We ran r2SCAN on MgPd₄Ag₄ (space group #139) and found that its interband ε2 (0.5 eV) is 35, its interband ε2 (0.75 eV) is 14, its interband ε2 (1 eV) is 15, its interband ε2 (1.25 eV) is 15, its interband ε2 (1.5 eV) is 16 and its interband ε2 (2 eV) is 13.

We ran r2SCAN on Mg₈In₅Sn (space group #82) and found that its nearest neighbours (Mg–In) is 2.86 Å and its nearest neighbours (Mg–Sn) is 2.89 Å.

We ran r2SCAN on Pa₂NiSi₃ (space group #25) and found that its unscreened plasma energy of free electrons is 2.73 eV, its least unscreened plasma energy over polarisations is 2.05 eV, its lowest plasmon is 16.60 eV, its sunlight absorbed by an opaque piece is 45 %, its daylight through a 10 nm film is 25 % and its width of hyperbolic range is 0.00 eV.

When Li₂AgThCl₈ (space group #2) is calculated with HSE06, the sizes of the largest moments within atomic spheres (Ag) is 0.41 μB and the sizes of the largest moments within atomic spheres (Cl) is 0.13 μB.

We ran r2SCAN+U on Ba₃Mo₂O₈ (space group #5) and found that its mean Bader basin volume (Ba) is 23.6 Å³, its mean Bader basin volume (Mo) is 12.4 Å³ and its mean Bader basin volume (O) is 15.5 Å³.

We ran r2SCAN on K2PbCdF6 (space group P21/c) and found that its energy above hull is 17 meV/atom, its cohesive energy is 3.78 eV/atom, its density is 4.78 g/cm³ and its formation energy with spin-orbit coupling is -2.656 eV/atom.

We ran r2SCAN+U on Ba₂CoSi₂O₇ (space group #15) and found that its field gradient Vzz (Ba) is -6.30 ×10²¹ V/m², its field gradient's asymmetry (Ba) is 0.63, its quadrupole coupling size (Ba) is 36.0 MHz, its highest NQR line (Ba) is 19.1 MHz, its field gradient Vzz (Co) is -4.44 ×10²¹ V/m² and its field gradient's asymmetry (Co) is 0.62.

When Ca₂Au₂Sn (space group #15) is calculated with r2SCAN, the plasma frequency is 2.85 eV, the rms Fermi velocity is 5.14 ×10⁵ m/s, the resistivity times mean free path is 34.9 ×10⁻¹⁶ Ω m², the lowest plasma frequency is 2.18 eV, the highest plasma frequency is 3.51 eV and the resistivity times mean free path along best axis is 25.2 ×10⁻¹⁶ Ω m².

We ran r2SCAN on LaMnIrSi₂ (space group #119) and found that its states at Fermi level with spin-orbit coupling is 0.36 per eV per atom and its cohesive energy with spin-orbit coupling is 5.45 eV/atom.

We ran r2SCAN+rVV10 on Sr₂PdBi₃ (space group #25) and found that its plasma frequency is 2.89 eV, its rms Fermi velocity is 5.98 ×10⁵ m/s, its resistivity times mean free path is 36.3 ×10⁻¹⁶ Ω m², its lowest plasma frequency is 2.41 eV, its highest plasma frequency is 3.42 eV and its resistivity times mean free path along best axis is 27.3 ×10⁻¹⁶ Ω m².

When Ca2Ir12Si7 (space group P-6) is calculated with r2SCAN, the mean interband ε2 from 800 to 2500 nm is 37.

When HfCo₆Zn₆ (space group #71) is calculated with r2SCAN, the magnetic moment is 0.72 μB/atom.

When NaBiWTeO₈ (space group #82) is calculated with r2SCAN, the mean Bader charge (Na) is 0.91 e, the mean Bader charge (Bi) is 2.16 e, the mean Bader charge (W) is 3.00 e, the mean Bader charge (Te) is 3.22 e and the mean Bader charge (O) is -1.16 e.

When Ti₂CuZn₅ (space group #139) is calculated with r2SCAN, the permittivity at 633 nm (ε1) is 4.0 and the permittivity at 633 nm (ε2) is 20.

When FeRh₇ (space group #225) is calculated with r2SCAN, the field gradient Vzz (Fe) is -0.28 ×10²¹ V/m² and the field gradient's asymmetry (Fe) is 0.00.

When Pd7InGe2 (space group I4/mmm) is calculated with r2SCAN, the field gradient Vzz (In) is -0.87 ×10²¹ V/m², the field gradient's asymmetry (In) is 0.00, the quadrupole coupling size (In) is 16.3 MHz, the highest NQR line (In) is 2.72 MHz, the field gradient Vzz (Ge) is -0.50 ×10²¹ V/m² and the field gradient's asymmetry (Ge) is 0.00.

When Ti₂CrIr (space group #123) is calculated with r2SCAN, the states at Fermi level with spin-orbit coupling is 0.50 per eV per atom and the cohesive energy with spin-orbit coupling is 5.36 eV/atom.

We ran r2SCAN on NiAl₂Si₂ (space group #71) and found that its wavelength (dip in reflectance) is 700 nm and its reflectance (dip in reflectance) is 51 %.

We ran r2SCAN+rVV10 on Hg₂BrF (space group #8) and found that its electrons per atom (filled shells, Hg 5d) is 9.9, its band centre from the valence band top (filled shells, Hg 5d) is -5.45 eV, its electrons per atom (filled shells, Br 4p) is 5.6, its band centre from the valence band top (filled shells, Br 4p) is -2.16 eV, its electrons per atom (filled shells, F 2p) is 5.7 and its band centre from the valence band top (filled shells, F 2p) is -3.05 eV.

When Ba₃Ag₃In₈ (space group #71) is calculated with r2SCAN, the width of hyperbolic range is 0.00 eV and the mean interband ε2 from 800 to 2500 nm is 37.

When W₂Ru₅Ir (space group #139) is calculated with r2SCAN, the calculated band gap is 0.00 eV.

We ran r2SCAN+rVV10 on K₅CaTaP₄ (space group #9) and found that its energy above hull is 0.0 meV/atom, its cohesive energy is 3.43 eV/atom, its density is 2.75 g/cm³ and its formation energy with spin-orbit coupling is -0.762 eV/atom.

We ran r2SCAN+rVV10 on C₁₃H₁₆F₃NO (space group #2) and found that its elastic constant (C44) is 5.6 GPa, its elastic constant (C55) is 4.1 GPa, its elastic constant (C66) is 3.0 GPa, its elastic constant (C14) is -0.9 GPa, its elastic constant (C15) is -0.5 GPa and its elastic constant (C16) is -0.4 GPa.

When Cs4TlPu3O12 (space group I4/mmm) is calculated with r2SCAN+U, the magnetic moment is 0.15 μB/atom.

We ran r2SCAN+rVV10 on NiZr₂Te₄ (space group #8) and found that its electrons per atom (filled shells, Ni 3d) is 9.0, its band centre from the Fermi level (filled shells, Ni 3d) is -1.92 eV, its electrons per atom (filled shells, Zr 4d) is 3.0, its band centre from the Fermi level (filled shells, Zr 4d) is -2.92 eV, its electrons per atom (filled shells, Te 5s) is 1.8 and its band centre from the Fermi level (filled shells, Te 5s) is -11.75 eV.

We ran r2SCAN on K₃Na(SeO₃)₂ (space group #164) and found that its bulk over shear modulus is 2.06, its longitudinal sound speed is 4.19 km/s, its transverse sound speed is 2.28 km/s, its mean sound speed is 2.54 km/s, its Debye temperature is 292 K and its minimum lattice thermal conductivity is 0.72 W/(m K).

We ran HSE06 on Li₂LaPuO₂Se₂ (space group #99) and found that its calculated least direct gap is 2.60 eV.

When C₂₂H₃₄N₂Ni₂O₂₀ (space group #2) is calculated with r2SCAN+rVV10 shifted to the HSE06 gap, the refractive index at long wavelengths is 1.66, the electronic permittivity is 2.77, the refractive index at 589 nm is 1.69, the birefringence at long wavelengths is 0.253, the birefringence at 589 nm is 0.277 and the Abbe number is 35.

We ran r2SCAN+U+rVV10 on RbBa2Cr2Cl11 (space group I4/mmm) and found that its electrons per atom (filled shells, Cl 3p) is 5.6 and its band centre from the valence band top (filled shells, Cl 3p) is -1.66 eV.

We ran r2SCAN on Fe2Rh4GaAl (space group P4/mmm) and found that its unscreened plasma energy of free electrons is 4.36 eV, its least unscreened plasma energy over polarisations is 4.22 eV, its sunlight absorbed by an opaque piece is 47 %, its daylight through a 10 nm film is 16 % and its mean interband ε2 from 800 to 2500 nm is 15.

When SrZn₂Sn₂ (space group #139) is calculated with r2SCAN, the volume is 24.2 Å³/atom.

When TaZn₃Ga₃ (space group #166) is calculated with r2SCAN, the mean Bader basin volume (Ta) is 15.9 Å³, the mean Bader basin volume (Zn) is 16.1 Å³ and the mean Bader basin volume (Ga) is 17.4 Å³.